monoclinic Sc<sub>3</sub>PtGa<sub>3</sub> [C2/m] by r2SCAN meta-GGA → occupation n_3d per Sc atom 1.7, band center ε_3d − E<sub>F</sub> of occupied Sc states -1.72 eV, occupation n_5d per Pt atom 8.9, band center ε_5d − E<sub>F</sub> of occupied Pt states -3.84 eV, occupation n_4s per Ga atom 1.2, band center ε_4s − E<sub>F</sub> of occupied Ga states -6.59 eV